{"compound": "LiVTe2", "space_group": "P6_3/mmc, hexagonal", "method": "HSE06", "computed E_gap [eV]": 0.64}